Within r²SCAN, strontium lanthanum oxide (Sr13La6O19) (R-3, no. 148) is found to have a volumetric mass density of 5.81 g/cm³ and an energy of cohesion of 5.63 eV/atom.
Within r²SCAN+rVV10, iron tantalum selenide (Fe3TaSe5) (Pc, no. 7) is found to have a volumetric mass density of 5.79 g/cm³, a decomposition energy (negative if stable) of 82 meV/atom and an energy of cohesion of 4.55 eV/atom.
Within r²SCAN, Pt4Si (P21/m) is found to have an average volume per atom of 15.8 Å3/atom.
cesium manganese chloride (Cs3MnCl5) (I4/mcm, no. 140) was studied in r²SCAN+U+rVV10, where its shear modulus equals 9 GPa and its Young modulus equals 23 GPa.
Within r²SCAN+U, hafnium vanadium oxide (HfV2O5) (P21/c, no. 14) is found to have a calculated electronic band gap of 0.85 eV.
Within r²SCAN+rVV10, In2SnO4 (P212121) is found to have a volumetric mass density of 7.22 g/cm³, a decomposition energy (negative if stable) of 118 meV/atom and an energy of cohesion of 4.54 eV/atom.
Cu2CdO4 (Fd-3m) was studied in HSE, where its calculated smallest direct band-gap energy E_g,dir equals 1.83 eV.
Within r²SCAN, palladium hafnium oxide (PdHf2O6) (P21/c, no. 14) is found to have a magnetic moment of 0.00 Bohr magnetons per atom.
ordered In0.5Al0.5Te0.5S0.5 (P3m1, no. 156) was studied in optB86b-vdW, where its volumetric mass density equals 4.37 g/cm³, its decomposition energy (negative if stable) equals 257 meV/atom and its density of states at the Fermi energy equals 0.25 per eV per atom.
Within r²SCAN, lithium silver oxide (Li4AgO3) (Pmmm, no. 47) (remark: the magnetic order is undecided) is found to have a magnetic moment of 0.12 Bohr magnetons per atom.
the W-Mn-Co compound WMnCo2 (F-43m, no. 216) was studied in r²SCAN, where its average volume per atom equals 12.6 Å3/atom.
Within r²SCAN, Ni4Sb3Te2 (R-3m) is found to have a volumetric mass density of 7.90 g/cm³, a decomposition energy (negative if stable) of 82 meV/atom, an energy of cohesion of 3.60 eV/atom and a density of states at the Fermi energy of 0.47 per eV per atom.